ferroelectric orthorhombic HfO2 (100)/Rb2SnCl6 (100) heterojunction / r2SCAN+rVV10 with HSE06 band edges / valence band offset ΔE_v (positive if lower in Rb2SnCl6): -0.248 eV / conduction band offset ΔE_c (positive if lower in Rb2SnCl6): 2.02 eV
MoSi2 (110)/Ga2Se3 (010) interface / r2SCAN+rVV10 (remark: this method failed a lab check: work of separation) / ideal work of separation: 1.11 J/m²
CdSe/MgSe heterostructure, coherently strained to (001)-oriented CdS0.9375Te0.0625 / HSE06 + spin-orbit coupling / conduction band offset ΔE_c (positive if lower in CdSe): 1.30 eV / valence band offset ΔE_v (positive if lower in MgSe): 0.916 eV / computed bandgap of CdSe: 1.31 eV / computed bandgap of MgSe: 3.53 eV
I41/amd HfSiO4(101) on Cmcm NaAlF4(010) / r2SCAN+rVV10 / ideal work of separation: 1.12 J/m² / shortest distance across the interface: 2.13 Å / interface dipole potential step ΔV: 1.02 eV
TiN (100)/PrOI (001) interface / r2SCAN+rVV10 (remark: this method failed a lab check: work of separation) / ideal work of separation: 0.421 J/m²
BiOI/ZrSe2 van der Waals heterostructure / HSE06 with r2SCAN's spin-orbit shift / computed bandgap of ZrSe2: 1.08 eV / computed bandgap of BiOI: 2.01 eV
amorphous Al2O3 with a Bi3Ba overlayer / r2SCAN meta-GGA (remark: a learned potential made the glass) / separated-electrode WF: 2.23 eV / work of adhesion W_ad for rigid separation: 1.03 J/m²
RbLuS2 (10-11)/Cu3AsS4 (110) heterojunction / r2SCAN+rVV10 with HSE06 band edges / valence band offset ΔE_v (positive if lower in Cu3AsS4): -0.690 eV / conduction band offset ΔE_c (positive if lower in Cu3AsS4): 1.57 eV
LaTaO4 (001)/NiF2 (100) interface / r2SCAN+rVV10 / ideal work of separation: 1.52 J/m² / shortest distance across the interface: 1.94 Å / interface dipole potential step ΔV: -3.10 eV
PbS (111)/Cu2HgSiS4 (010) interface / r2SCAN+rVV10 / ideal work of separation: 0.243 J/m² / shortest distance across the interface: 3.22 Å / interface dipole potential step ΔV: -0.250 eV
WS2 (0001)/AgAlO2 (10-10) interface / r2SCAN+rVV10 / ideal work of separation: 0.412 J/m² / shortest distance across the interface: 2.93 Å / interface dipole potential step ΔV: -0.0323 eV
amorphous Al2O3 with a Zr3Ru overlayer / r2SCAN meta-GGA (remark: a learned potential made the glass; this method failed a lab check: effective work function on HfO₂) / effective gate work function φ_m,eff: 3.60 eV
Ni (001)/NbN (110) interface / r2SCAN+rVV10 / angle of contact: 76.5 deg / interface spacing: 1.96 Å
La2Si2O7 (lanthanum disilicate) (P2_1/c, monoclinic) / r2SCAN meta-GGA / mass per unit volume: 4.64 g/cm3 / energy relative to competing phases: 57 meV per atom / E_coh: 6.79 eV atom⁻¹; vs experimental value: La2Si2O7 (type G (pseudo-orthorhombic, P21/n), P21/c): density = 4.71 g/cm³ (powder, X-ray density)
CoSi (110)/InGaSb2 (100) [zincblende (110)] / r2SCAN+rVV10 with HSE06 band edges (remark: this method failed a lab check: a barrier's change between two metals on one substrate) / Φ_Bn: -0.0845 eV / Φ_Bp: 0.197 eV
ZrN (100)/tetragonal YSi2 (001) interface / r2SCAN+rVV10 / ideal work of separation: 1.91 J/m² / shortest distance across the interface: 2.21 Å / contact potential difference Φ(ZrN) − Φ(YSi2): -2.45 eV
Fm-3m Au(100) on P4/nmm SmSF(001) / r2SCAN+rVV10 / shortest distance across the interface: 2.48 Å / interface dipole potential step ΔV: 0.0133 eV
Zr3Ge (110)/B13C2 (01-12) interface / r2SCAN+rVV10 / ideal work of separation: 5.09 J/m² / shortest distance across the interface: 2.23 Å / contact potential difference Φ(Zr3Ge) − Φ(B13C2): -1.54 eV
HoNiSb (110)/hexagonal MoTe2 (0001) interface / r2SCAN+rVV10 / ideal work of separation: 0.776 J/m² / shortest distance across the interface: 2.51 Å / interface dipole potential step ΔV: -0.500 eV
Pd (001)/Ta2O5 (100) interface / r2SCAN+rVV10 / interface spacing: 1.89 Å
TaSb2 (001)/hexagonal CdS (11-20) interface, lattice match 2 / r2SCAN+rVV10 / shortest distance across the interface: 2.44 Å / interface dipole potential step ΔV: -0.880 eV
SrFI/MoO3 van der Waals heterostructure / r2SCAN+rVV10 with HSE06 band edges (remark: unreliable, as it has next to no gap) / conduction band offset ΔE_c (positive if lower in MoO3): 4.74 eV
Cmc21 K2S3(010) on Fm-3m MnS(100) / r2SCAN+rVV10 with HSE06 band edges / valence band offset ΔE_v (positive if lower in MnS): -0.790 eV / conduction band offset ΔE_c (positive if lower in MnS): -1.24 eV
USc5C5 (C2/m, monoclinic) / r2SCAN meta-GGA / B_0: 150 GPa
R-3 CaPtF6(01-12) on P-4m2 InGaSb2(100) [zincblende (110)] / r2SCAN+rVV10 / ideal work of separation: 0.547 J/m² / shortest distance across the interface: 2.00 Å / interface dipole potential step ΔV: 0.620 eV
I4/mmm TiH2(101) on Fdd2 Ag2O3(010) / r2SCAN+rVV10 (remark: this method failed a lab check: work of separation) / ideal work of separation: 8.81 J/m²
AgGaSe2 (101)/InGaO3 (11-20) interface / r2SCAN+rVV10 / ideal work of separation: 1.03 J/m² / shortest distance across the interface: 1.79 Å / interface dipole potential step ΔV: 1.03 eV
Zn (0001)/Ta (111) interface / r2SCAN+rVV10 / ideal work of separation: 3.23 J/m² / shortest distance across the interface: 2.60 Å / contact potential difference Φ(Zn) − Φ(Ta): 0.502 eV
I4/mmm WSi2(001) on Cc Cu2SiS3(010) / r2SCAN+rVV10 / shortest distance across the interface: 2.18 Å / interface dipole potential step ΔV: -0.421 eV
TbTe (100)/TiC (100) interface / r2SCAN+rVV10 / ideal work of separation: 1.34 J/m² / shortest distance across the interface: 2.39 Å / contact potential difference Φ(TbTe) − Φ(TiC): -1.27 eV
MnFeAl4 (P4/mmm, tetragonal) / r2SCAN meta-GGA / maximum local moment m_max: 2.89 μB / magnetization: 0.00 T / absolute spin polarisation at the Fermi level: 0.00 % / energy of the lowest non-ferromagnetic order relative to the ferromagnetic state: -14 meV per magnetic atom
FeAl6 (001)/Bi2GeTe4 (0001) interface / r2SCAN+rVV10 / shortest distance across the interface: 2.59 Å / interface dipole potential step ΔV: -0.268 eV